[r2SCAN meta-GGA] Ta4C3 (#221): total magnetic moment per atom = 0.0 μB/atom
[r2SCAN meta-GGA] K2TeSe4 (#12): clamped-ion dielectric permittivity ε(∞) = 7.86
[r2SCAN meta-GGA] Hf2CdN (P63/mmc): computed VBM–CBM gap = 0.0 eV
[r2SCAN meta-GGA] cubic potassium tantalate: incompressibility = 209 GPa; vs lab value: bulk modulus 230 GPa
[optB86b-vdW] HgNa4P2 (#166): formation energy = -0.4 eV atom⁻¹
[HSE06 hybrid DFT] RbIClF (#8): computed VBM–CBM gap = 3.7 eV
[r2SCAN meta-GGA] SnPtCa (#62): D_calc = 8.75 g/cm3, decomposition energy ΔEd (compound minus competing phases) = -90 meV atom⁻¹, E_coh = 4.68 eV atom⁻¹, DOS at EF = 0.38 per eV per atom
[HSE06 hybrid DFT] double half-Heusler Ti2FeNiSb2 (I-42d): computed minimum direct band gap = 1.36 eV
[r²SCAN+D4] ZnNbOCl4 (Cm): D_calc = 3.40 g/cm3
[r2SCAN meta-GGA] thortveitite-type Mg2As2O7 (C2/m): D_calc = 3.97 g/cm3, decomposition energy ΔEd (compound minus competing phases) = -3 meV atom⁻¹, E_coh = 4.69 eV atom⁻¹; vs lab value: density 3.982 g/cm³ (thortveitite type, directly measured density)
[r²SCAN+rVV10] Pb2GeCl6 (#19): largest Brillouin scattering figure of merit n⁷p²/ρv = 1020 10⁻⁹ m² s/kg, pressure derivative of the average refractive index (dn/dP) = 46.14 10⁻³ per GPa, maximum stress-optic constant C = 24.69 per TPa, maximum acousto-optical figure of merit n⁶p²/(ρv³) for longitudinal sound waves = 96.93 10⁻¹⁵ s³/kg
[r2SCAN meta-GGA] Hg4RhLi3 (#229): incompressibility = 72 GPa
[r2SCAN meta-GGA] Hg2CuS2I (#36): total magnetic moment per atom = 0.0 μB/atom
[r²SCAN, of the electrons alone] YSI (#59): optical birefringence = 0.221, RI = 2.101
[r²SCAN+rVV10] InAgGeSe4 (#82): computed minimum direct band gap = 0.74 eV
[r2SCAN meta-GGA] RhIr6Pt (Fm-3m): formation energy = 0.0 eV atom⁻¹